[DFT (r2SCAN)] Sn4Ir4Sr3 (I-43m, #217), r2SCAN structure: ballistic conductance per area (across the (001) plane) = 0.250 ×10¹⁵ S/m², ballistic conductance per area (across the (110) plane) = 0.247 ×10¹⁵ S/m², ballistic conductance per area (across the (111) plane) = 0.241 ×10¹⁵ S/m²
[DFT (PBEsol)] CsCl-type PdSc, r2SCAN structure: product ρλ of resistivity and mean free path (constant mean free path) = 7.80 ×10⁻¹⁶ Ω m²
[DD-RSH-CAM] β-Si3N4, O_i (remark: a lower state may be missing; this method missed its lab check on levels): emission width at 300 K (hole capture at charge -2) = 0.85 eV
[HSE06 on r2SCAN+rVV10 geometries] yttrium-doped wurtzite Al0.75Sc0.25N (16.7% of cation sites), stress-free, one quasi-random Al28Sc12Y8N48 cell (remark: this method missed its lab check): theoretical band gap (counting any defect levels) = 4.17 eV